{"compound": "As_Al near the Al2O3/cation-terminated In0.5Ga0.5As(001) interface", "system": "3.2 Å into the amorphous Al2O3 from interface 1, the upper cation-terminated (001) face of In0.5Ga0.5As against Al2O3, at a site bonded to 4 O", "method": "HISS", "remark": "one site in one model; one charge is only metastable; not converged with the cell's size; the same calculation in HSE06 missed its lab check", "thermodynamic charge transition level ε(+1/0) referenced to the In0.5Ga0.5As valence band maximum [eV]": -1.11}
{"compound": "a free-standing (001) film of 3 cation layers cut from polar orthorhombic (Pca21) HfO2", "system": "polar axis c, with 2 H2O taken up on each face and 1 × (H⁺ taken off on the positive face and H⁺ added on the negative face) per 26 Å² cell", "method": "r2SCAN+rVV10", "remark": "not checked against measurements; the bare film is only metastable", "total adsorption energy E_ads of H2O per cell, referenced to the clean film (negative = exothermic) [eV]": -9.403}